DFT results

Calculations on COOH adsorbed on Ru(101̄5) precovered with 1.2 dmbd per nm² (1.69 nm² cell, dmbd: 2,3-dimethylbutadiene) with r²SCAN+rVV10//rev-vdW-DF2 (remark: the same calculation in rev-vdW-DF2 missed its lab check on clean surfaces) yield a formation energy (gas-phase references: H₂O, CH₄, H₂) of 0.79 eV.